Q: What does DFT (PBEsol) give for NbTa₂C₃ (I4/mmm)?
A: The lowest optical phonon at the zone centre (negative if imaginary) is 137.0 cm⁻¹, the resistivity from phonons at 300 K (in the basal plane) is 14.12 μΩ cm, the resistivity from phonons at 300 K (along c) is 29.93 μΩ cm, the electron-phonon coupling constant λ is 0.630 and the electrons' mean free path at 300 K is 5.702 nm.

Q: What does PW91 give for Pb₂SSe (P3m1)?
A: The mean electron effective mass is 0.28 m_e.

Q: What does GW (G0W0 from LDA) give for rhombohedral BaTiO₃ ((0001) in-plane biaxial strain of +1%)?
A: The calculated smallest direct gap is 4.452 eV.
In the lab, unstrained BaTiO3 (P4mm) shows a smallest direct gap of 3.05 eV (298 K, optical absorption).

Q: What does PBE0@PBE give for GaBAs₂ (R3m) (biaxially strained by +2.4% in the (0001) plane, cell otherwise fixed)?
A: The calculated band gap is 1.46 eV.